DFT results

[r2SCAN] CeNi2Si2 in I4/mmm, on the lattice of CeNi2As2: average DOS within approximately ±0.2 eV of the Fermi level = 1.200 states/eV per atom
[PBEsol] GdScTe2 in R-3m, no. 166, +1.6% uniaxial strain along [1-100] (remark: doubtful): average DOS within approximately ±0.2 eV of the Fermi level = 1.028 states/eV per atom, spin polarisation in the vicinity of the Fermi level = -45.58 %
[PBE] SSeZn2 in P-4m2, no. 115, +2% biaxial strain in the (001) plane: V/N = 22 Å³ per atom
[mBJ] Cd2MgS4Zn in P3m1, no. 156, -1% uniaxial strain along [1-100]: mh* (harmonic average over directions) = 0.741 m0
[PET-OMat-S (machine-learned potential)] PbSi4C5 in P3m1: arithmetic mean of the Voigt and Reuss shear moduli = 128.8 GPa, aggregate Young's modulus Y (VRH) = 307.9 GPa, elastic tensor component C11 = 358.5 GPa, elastic tensor component C12 = 73.57 GPa, elastic tensor component C13 = 58.01 GPa, elastic tensor component C33 = 422.4 GPa
[PET-MAD-S 1.6 (machine-learned potential)] C2HfTi in Cmmm, no. 65: E_f = -0.1 eV per atom
[PBE+D3(BJ)] WMoO4 in P-6m2, -1% biaxial strain in the (0001) plane: E_strained − E_unstrained = 5.112 meV atom⁻¹, avg. in-plane stress (+ = tension) = -7.042 GPa
[PBE] LaYAl2O6 in P4/mmm: a = 5.325 Å, unit-cell parameter c = 3.756 Å, ρ_calc = 5.889 g cm⁻³, average distance from each atom to its closest neighbor = 2.034 Å
[LDA] AsGa8P7 in Cm, no. 8 (remark: doubtful: it includes the strain energy of another functional's geometry): E_f = -0.4 eV per atom
[PBEsol] O4SiTi in Cmmm, no. 65: average electron effective mass = 0.82 m0
[PET-OMat-S (machine-learned potential)] Co2Cu2InTl in P-6m2, no. 187: lowest ω_opt(Γ) (< 0 if imaginary) = -46.42 cm⁻¹
[PW91] Mg2ZnO3 in C2/m: theoretical band gap = 2.9 eV
[PBEsol] soda niter (NNaO3), +1.5% shear strain between [0001] and [11-20]: E_strained − E_unstrained = 0.151 meV atom⁻¹, τ_shear = 0.213 GPa
[PET-OMat-S (machine-learned potential)] C6MoTa5 in C2/m, no. 12: arithmetic mean of the Voigt and Reuss shear moduli = 182.3 GPa, aggregate Young's modulus Y (VRH) = 460.2 GPa, Poisson's ratio (Voigt–Reuss–Hill average) = 0.262, aggregate compressional wave velocity VP = 6.502 km s⁻¹, speed of sound (shear waves, polycrystal) = 3.693 km s⁻¹, Debye temperature (elastic) = 547.9 K
[PBE] BaMgSe2 in R-3m, at 6 GPa: theoretical band gap = 1.5 eV
[PBEsol] MoO9W2 in Cmmm, no. 65, -1.5% biaxial strain in the (100) plane: maximum distance from O to its first-shell neighbors = 1.908 Å, relative change in the (100) interplanar spacing = 0.483 %